Calculated properties

We ran r²SCAN on a pair of substitutional aluminum (replacing molybdenum) and interstitial carbon atoms in Mo [Im-3m, cubic] (108-site supercell, 3.53 Å apart, sharing 2 host neighbours, C beside 6 Mo) and found that its shortest C-Mo distance is 1.95 Å.